Computed values

Pt3IrSr2As4 in P-4m2 by r2SCAN → DOS at the Fermi level (SOC included) 0.61 per eV per atom